[r2SCAN+rVV10] trigonal ORbTe2Zr2 (P-3m1, No. 164): modulus of elasticity in shear = 25 GPa, Young's modulus (Y) = 66 GPa
[r²SCAN] hexagonal LiO2Ta (P63/mmc, No. 194): modulus of elasticity in shear = 94 GPa, Young's modulus (Y) = 237 GPa
[r²SCAN] K3Li4Ba4Zn4InF24 (P-43m): modulus of elasticity in shear = 36 GPa, Young's modulus (Y) = 92 GPa
[r²SCAN] orthorhombic IrPd2Sb3 (Pnma, No. 62): modulus of elasticity in shear = 40 GPa, Young's modulus (Y) = 108 GPa
[r2SCAN+rVV10] Ba4SiN4 (P-43n): modulus of elasticity in shear = 15 GPa, Young's modulus (Y) = 41 GPa
[r²SCAN] LiPO3NH3 (R3): modulus of elasticity in shear = 20 GPa, Young's modulus (Y) = 49 GPa
[r²SCAN] trigonal K2S6Sc6Se3 (P-31m, No. 162): modulus of elasticity in shear = 31 GPa, Young's modulus (Y) = 76 GPa
[r²SCAN] triclinic AsMo5ReTe7 (P-1, No. 2): modulus of elasticity in shear = 19 GPa, Young's modulus (Y) = 48 GPa
[r2SCAN+D3] OsCl3 (P63/mcm): modulus of elasticity in shear = 10 GPa, Young's modulus (Y) = 27 GPa
[r²SCAN] triclinic Ba32Ga12O (P1, No. 1): modulus of elasticity in shear = 8 GPa, Young's modulus (Y) = 19 GPa
[r2SCAN+rVV10] monoclinic HfMg2Se8Sn2 (C2/m, No. 12): modulus of elasticity in shear = 27 GPa, Young's modulus (Y) = 67 GPa
[r2SCAN+rVV10] Gd2Si2O7 (Pnma): modulus of elasticity in shear = 62 GPa, Young's modulus (Y) = 157 GPa
[r²SCAN] TmAgGe (P-62m): modulus of elasticity in shear = 60 GPa, Young's modulus (Y) = 148 GPa
[r²SCAN] monoclinic Cd3Cl4F2H12I6O3 (Cm, No. 8): modulus of elasticity in shear = 5 GPa, Young's modulus (Y) = 14 GPa
[r2SCAN+rVV10] monoclinic K2S5SbV (P21/m, No. 11): modulus of elasticity in shear = 8 GPa, Young's modulus (Y) = 21 GPa
[r2SCAN+rVV10] cubic Mg2S2Se6Sn3 (P213, No. 198): modulus of elasticity in shear = 22 GPa, Young's modulus (Y) = 57 GPa
[r²SCAN] tetragonal GeNdOsSi2 (I4mm, No. 107): modulus of elasticity in shear = 62 GPa, Young's modulus (Y) = 160 GPa
[r²SCAN] trigonal BPd9Zn3 (P-3m1, No. 164): modulus of elasticity in shear = 35 GPa, Young's modulus (Y) = 98 GPa
[r²SCAN] tetragonal Cr4La11N20Th (P422, No. 89): modulus of elasticity in shear = 70 GPa, Young's modulus (Y) = 180 GPa
[r2SCAN+rVV10] GeNb2Te4 (P-1): modulus of elasticity in shear = 26 GPa, Young's modulus (Y) = 64 GPa
[r²SCAN] LiPtRhO4 (P21/m): modulus of elasticity in shear = 54 GPa, Young's modulus (Y) = 142 GPa
[r²SCAN] KIrS2 (P-3m1): modulus of elasticity in shear = 44 GPa, Young's modulus (Y) = 111 GPa
[r²SCAN] tetragonal FNNb (P4/mmm, No. 123): modulus of elasticity in shear = 123 GPa, Young's modulus (Y) = 314 GPa
[r²SCAN] L12 Ni3Ge (Pm-3m): modulus of elasticity in shear = 99 GPa, Young's modulus (Y) = 256 GPa